## orthorhombic B4P2AsSb (Pmm2, #25), -1% [001] uniaxial strain
PBEsol results
lowest zone-centre optic mode frequency (negative when imaginary): 134.9 cm-1

## tetragonal WMoNbO9 (P4mm, #99)
SevenNet-0 (machine-learned potential) results
lowest zone-centre optic mode frequency (negative when imaginary): -225.4 cm-1

## tetragonal Mg2HfSnO6 (P4/mmm, #123)
SevenNet-0 (machine-learned potential) results
lowest zone-centre optic mode frequency (negative when imaginary): -239.5 cm-1

## rhombohedral ordered Nb0.5Ta0.5 (R-3m, #166)
PET-OMat-S (machine-learned potential) results
lowest zone-centre optic mode frequency (negative when imaginary): 132.7 cm-1

## tetragonal TiO2 (P4_2/nmc, #137)
PBEsol results
lowest zone-centre optic mode frequency (negative when imaginary): -102.0 cm-1

## Mg6SeTe5 (Cmmm), +0.8% biaxial strain in the (001) plane
PBEsol results
lowest zone-centre optic mode frequency (negative when imaginary): -45.64 cm-1

## Ba3ZrSn2O9 (P4/mmm)
MACE-MPA-0 (machine-learned potential) results
lowest zone-centre optic mode frequency (negative when imaginary): 69.02 cm-1

## trigonal Hf2ZrSSe5 (P3m1, #156), +1.6% (0001) biaxial strain, out-of-plane dimension fixed
PBE+D3(BJ) results
lowest zone-centre optic mode frequency (negative when imaginary): 18.85 cm-1